Simulation summary

orthorhombic lanthanum nickel oxide (La4NiO8) [Cmmm] by r²SCAN+U → theoretical Eg (direct) 1.11 eV
monoclinic rubidium gadolinium bromide (Rb3GdBr6) [C2] by hybrid DFT (HSE06) → theoretical Eg (direct) 5.63 eV, theoretical band gap in the presence of spin-orbit coupling 5.39 eV
tetragonal lead tellurite by HSE06+D3 → theoretical Eg (direct) 4.07 eV, theoretical band gap in the presence of spin-orbit coupling 3.56 eV, density ρ 7.73 g/cm3, energy relative to the most stable decomposition products -13 meV atom⁻¹; vs observed: PbTeO3 (plumbotellurite): density 7.16 g/cm³ (X-ray)
monoclinic calcium manganese oxide (CaMn4O8) [P2_1/c] by hybrid DFT (HSE06) → theoretical Eg (direct) 2.59 eV
monoclinic cadmium tetrabromoaluminate [Pc] by hybrid DFT (HSE06) → theoretical Eg (direct) 4.41 eV
Ag2MgGeS4 [I-4] by hybrid DFT (HSE06) → theoretical Eg (direct) 2.45 eV, theoretical band gap in the presence of spin-orbit coupling 2.44 eV
triclinic AgCuZnSiTeS3 [P1] by hybrid DFT (HSE06) → theoretical Eg (direct) 2.32 eV, theoretical band gap in the presence of spin-orbit coupling 2.28 eV
La4Ga2O9 cuspidine by hybrid DFT (HSE06) → theoretical Eg (direct) 5.33 eV, theoretical band gap in the presence of spin-orbit coupling 5.32 eV